First-principles data

[HSE] NaSCN (space group No. 160): E_f = -0.32 eV/atom [measured: NaSCN (Pnma): formation enthalpy = -0.433 eV/atom (298 K)]
[r²SCAN] Bi2BaLi2 (space group No. 129): E_f = -0.83 eV/atom
[r²SCAN] PbPd3CsTe2 (space group No. 166): E_f = -0.52 eV/atom
[r²SCAN] WOBr3 (space group No. 12): E_f = -1.09 eV/atom [measured: WOBr3 (phase not stated): formation enthalpy = -527 kJ/mol (single crystal)]
[r2SCAN+rVV10] Hg2TeO3 (space group No. 28): E_f = -0.69 eV/atom
[r2SCAN+rVV10] Hg2W2TeSe3 (space group P3m1): E_f = -0.33 eV/atom
[r2SCAN+rVV10] BeNH (space group P4/nmm): E_f = -0.90 eV/atom
[r²SCAN] Ga3AsO12P2 (space group No. 82): E_f = -2.08 eV/atom
[r²SCAN] Hf6OsBi2 (space group P-62m): E_f = -0.30 eV/atom
[r2SCAN+rVV10] AlReSi (space group No. 12): E_f = -0.49 eV/atom
[r²SCAN] Ca3TlN (space group Pm-3m): E_f = -0.76 eV/atom
[r2SCAN+rVV10] ordered Ge0.5Si0.5As (space group No. 194): E_f = -0.06 eV/atom